{"compound": "near-interfacial O_i defect in a heterostructure of a-Al2O3 on bixbyite In2O3(001)", "system": "2.7 Å into the amorphous Al2O3 from interface 2, bonded to 1 Al + 1 In + 1 O at charge +2, bonded to 3 Al at charge -2", "method": "HISS", "remark": "one site in one model; the defect moves or rebonds away from this site; not converged with the cell's size; its depth differs with its charge; the same calculation in HSE06 missed its lab check", "transition level above valence band of bixbyite In2O3 (0/-2) [eV]": 3.33}